{"compound": "OH-terminated amorphous HfO2 (6.7 OH nm⁻²)", "system": "H2 adsorbed on a full inhibitor layer of butanethiol (bound by BuSH + OH* → C4H9S* + H2O; 3.3 per nm²), 1.19 nm² cell, gas at 10 Pa", "method": "transition-state theory on optB88-vdW//r²SCAN+rVV10", "remark": "r2SCAN+rVV10 missed its lab check on layers' densities and losses; one patch of a glass that a learned potential made", "base-10 logarithm of the equilibrium fractional coverage of the intact adsorbate at 250 °C, without reactions": -8.0}